Simulation summary

| formula | symmetry | case | theory | remark | electron affinity [eV] |
|---|---|---|---|---|---|
| AgTeI (0 1 0) | C2/m | film thickness 4.2 Å | SOGGA | - | 4.85 |
| scheelite-type ReNaO₄ (0 0 1) | - | film thickness 8.7 Å | PBEsol | - | 4.54 |
| strontium hafnium sulfide (Sr₂HfS₄) | Pbam | (1 0 0) face, film thickness 14.6 Å | PBEsol | - | 3.63 |
| Bi₂Sb₂Se₃Te₃ | - | neutral Sb on the Te site (6-fold site) in a sheet, simulation box of 20 atoms | TASK | - | 4.97 |
| Zn₄HgSeTe₄ (112̄0) | R3m | film thickness 4.3 Å | PBEsol | - | 3.30 |
| La₂LiO₃H (0 1 0) | Immm | film thickness 3.7 Å | HSE06 | - | 0.98 |
| hafnium tin sulfide (Hf₂SnS₆) | - | neutral Hf vacancy in a sheet, simulation box of 36 atoms | PBEsol | - | 5.64 |
| strontium calcium oxide (Sr₅CaO₆) | C2/m | (0 1 0) face, film thickness 5.4 Å | r2SCAN+D3(BJ) | - | 1.34 |
| cesium gold fluoride (CsAuF₆) | R3̄ | (112̄0) face, film thickness 4.0 Å | r2SCAN | - | 6.13 |
| InSb3S6 | Cmc21 | sheet, 1 layer | rVV10 | - | 4.60 |
| kaolinite (H₄Al₂Si₂O₉) | - | sheet, 1-layer slab | HSE06+D3 | doubtful | 3.75 |
| magnesium mercury selenide (MgHg₄Se₅) | I4̄m2 | (1 0 0) face, film thickness 4.3 Å | N12-SX | - | 3.74 |
| Ag2ZrCl6 | R-3 | (0001) surface, 17.5 Å film | HSE06 | - | 4.13 |
| NbMoS3Se | Cm | sheet, 1 layer | r2SCAN+D3(BJ) | - | 5.84 |
| indium gallium nitride (InGaN₂) | Pmc2₁ | (0 1 0) face, film thickness 11.6 Å | r2SCAN+SOC | - | 4.15 |
| zirconium titanium oxide (Zr₂TiO₆) | P4₂/mnm | (0 0 1) face, film thickness 14.1 Å | LDA | - | 2.39 |